Computed values

We ran r²SCAN on Ni₂GeS₄ in Fd-3m, #227 (-1.5% biaxial strain in the (001) plane) and found that its DOS within ~0.4 eV of EF is 0.691 states/eV per atom, its E(ε) − E(0) is 0.994 meV per atom and its mean in-plane stress σ∥ (positive = tensile) is -0.493 GPa.

When Ag2InSbSe4 in Fmmm is calculated with PBEsol, the DOS within ~0.4 eV of EF is 0.417 states/eV per atom and the energy relative to the I-4m2 ordering is 41.31 meV per atom.